DFT results

[HSE06] orthorhombic CrWPt8Pd2 in Fmmm: density of states within about 0.4 eV of the Fermi level = 0.650 states/eV per atom, spin polarisation near the Fermi level = 28.41 %, largest spin moment on one atom = 3.323 μB, energy of mixing from WPt4Pd and CrPt4Pd in the Pmmm structure = 7.466 meV/atom
[PBEsol] Zr2Si in I4/mcm: density of states within about 0.4 eV of the Fermi level = 0.586 states/eV per atom
[r2SCAN] orthorhombic Sr2NiAu3Zn4 in Amm2: density of states within about 0.4 eV of the Fermi level = 0.452 states/eV per atom, highest zone-centre vibration of the computed cell = 234.0 cm⁻¹, energy of mixing from SrAu2Zn2 and SrNi2Zn2 in the I4/mmm structure = -11.79 meV/atom
[r2SCAN] tetragonal BaSrPdO2Se in I4/mmm: density of states within about 0.4 eV of the Fermi level = 0.655 states/eV per atom, highest zone-centre vibration of the computed cell = 630.0 cm⁻¹